We ran optB86b-vdW on r2SCAN geometries on Cd in solid solution in zirconium carbide (ZrC) (Fm3̄m, cubic) (element-rich limits at μ_i = μ_i(pure element) or where a vacancy formation energy reaches zero, other compounds neglected) (remark: the same calculation in r2SCAN missed its lab check) and found that its Zr-rich equilibrium activation enthalpy of diffusion via V_C, with its most stable site as the zero of energy is 3.24 eV and its equilibrium activation energy Q for diffusion via C vacancies in the C-rich limit, measured from its lowest-energy site is 4.48 eV.